a study of an altermagnet's splitting in HSE06 (with r²SCAN's k-mesh correction) predicts that Li2Fe2OSe3 (space group Pc) (remark: from a coarse k-mesh) has an average altermagnetic splitting ⟨ΔE⟩ from HSE06 of 0.053 eV.

HSEsol predicts that NaGa3Te5 (space group P1) has a calculated smallest direct gap of 1.85 eV and a calculated density of 5.05 g/cm3.

PBE predicts that UPtGa2 (space group Cmcm) has a magnetization M of 0.00 μB/atom.

r²SCAN+rVV10 gives Ba2CaBi2 (space group Cmc2_1) a magnetization M of 0.00 μB/atom.

r2SCAN predicts that Cs2CoMn2S4 (space group C222) has a calculated smallest direct gap of 1.34 eV.

r²SCAN, of the electrons alone, at long wavelengths gives PN2H (phosphorus nitride imide) (space group P2_12_12_1) a real part of the refractive index of 1.879 and a birefringence of 0.109.

PBE gives RbTlLuF5 (space group C222_1) a magnetization M of 0.00 μB/atom.

r²SCAN+rVV10 predicts that KOH·5H2O (space group P1) has a magnetization M of 0.00 μB/atom.

r2SCAN gives Al4CO4 (aluminium tetraoxycarbide) (space group Cc) a magnetization M of 0.00 μB/atom.

PBEsol gives KBiTi2O6 (space group Pmma) a magnetization M of 0.00 μB/atom.

r²SCAN+U fit to orders, Monte Carlo predicts that AgNiF3 (space group R-3c) has a Néel point from a spin-model fit to magnetic orders of 143 K.

r²SCAN+U predicts that LiCuMnTeO6 (space group P1) has a calculated density of 5.39 g/cm3.